Calculated properties

[r2SCAN] TiFe2Ni8Ga4Ge [P4/mmm]: V/N = 12 A^3/atom
[r2SCAN] Mg9In2O12 [P-3m1]: V/N = 10 A^3/atom
[r2SCAN] intermetallic Mo2Pd [P-1], ISPIN = 1: V/N = 15 A^3/atom
[r2SCAN] LiMgSn2Ta3WO16 [P-421m]: V/N = 12 A^3/atom
[r2SCAN+rVV10] (H3O)8HgSn3Cl24·32H2O [P-1]: V/N = 11 A^3/atom
[r2SCAN+rVV10] K(HNO3)2(NO3) [P1], ISPIN = 1: V/N = 13 A^3/atom
[r2SCAN+rVV10] Ga17O21N3 [Cm]: V/N = 10 A^3/atom
[optB86b-vdW] Dy15Mg2I16Cl31 [P1]: V/N = 34 A^3/atom
[r2SCAN] K15MgIn15SnO32 [Cm]: V/N = 14 A^3/atom
[r2SCAN+U] SrNiTeO6 [P312]: V/N = 13 A^3/atom
[r2SCAN] hafnium copper silicide (HfCu2Si2) [P-3m1]: V/N = 16 A^3/atom
[r2SCAN+U] DyCu31O48 [R3]: V/N = 10 A^3/atom